First-principles data

Mg2MnN2 in C2/m was studied in r2SCAN+rVV10, where its ρ_calc equals 3.71 g/cc, its energy above the convex hull of competing phases equals 110 meV atom⁻¹ and its energy of cohesion equals 4.09 eV/atom.